Simulation summary

CaCdS2O8 (space group Amm2), -1.2% uniaxial strain along [100] | PBEsol | volume 12 A^3/atom
YNiC2 (space group Amm2, #38) | LDA | volume 11 A^3/atom